First-principles data

We ran PBEsol on HSE06 geometries on Fe_In in cubic indium phosphide (space group F-43m) (charge -1, spin 2, about D2d symmetry, nucleus: In with 4 P at 2.54 to 2.57 Å, 4.12 Å from the atom with the most spin, mean of 4 alike) (remark: a mean over unlike nuclei or directions; another electronic state than HSE06's; the isotropic part lacks core polarization) and found that its Fermi contact hyperfine parameter a of ¹¹⁵In is 10.2 MHz and its ¹¹⁵In dipolar hyperfine coupling T (A∥ = A_iso + 2T) is 0.98 MHz.